Computed values

We ran LDA on InAlSb2 in R3m and found that its calculated band gap E_g is 0.24 eV.